Computed values

formula, space group, system, theory, remark, defect formation energy [eV]
CoGa4Al, #140, "neutral gallium-on-aluminum antisite, 24-atom cell, μ_i = μ_i(pure element)", PBEsol, -, 0.15
Pt6AuCu5, #71, "neutral copper monovacancy (site 2 of 3), 36-atom cell, μ_i = μ_i(pure element)", BEEF-vdW, doubtful: it includes the strain energy of another functional's geometry, 1.13
PdAu6, #123, "neutral interstitial palladium, supercell size: 28 atoms, chemical potential limit: Au-rich", PET-MAD-S 1.6 (machine-learned potential), -, -0.87
SrCa2Pd2, #127, "neutral palladium monovacancy, 30-atom cell, μ_i = μ_i(pure element)", WC, doubtful: it includes the strain energy of another functional's geometry, 1.51
SrPt3Ga2, #191, "neutral strontium monovacancy, 36-atom cell, μ_i = μ_i(pure element)", PBEsol, -, 3.36
Zr3N2, #167, "neutral nitrogen monovacancy, supercell size: 30 atoms, chemical potential limit: Zr-rich", PBEsol, -, 0.02
Rb2AsP2, #69, "neutral phosphorus-on-arsenic antisite, 50-atom cell, μ_i = μ_i(pure element)", r2SCAN+D3(BJ), -, -0.12
La2Cu6P3, #157, "neutral copper monovacancy (10-fold site), 33-atom cell, μ_i = μ_i(pure element)", r²SCAN, -, 0.49
Cs2TlTiCl6, #148, "neutral chlorine monovacancy, 30-atom cell, μ_i = μ_i(pure element)", PET-OMat-S (machine-learned potential), -, 2.94
Y2Sc2BBr5, #12, "neutral scandium-on-yttrium antisite, 30-atom cell, μ_i = μ_i(pure element)", HSE06, doubtful: it includes the strain energy of another functional's geometry, 0.25
BeSe, #129, "neutral hydrogen in an interstitial position, supercell size: 64 atoms, chemical potential limit: Se-rich", HSE06+D3(BJ), doubtful: it includes the strain energy of another functional's geometry, 2.32
KCuS, P63/mmc, "neutral Cu vacancy, 24-atom cell, from the pure elements", LDA, doubtful: it includes the strain energy of another functional's geometry, 0.24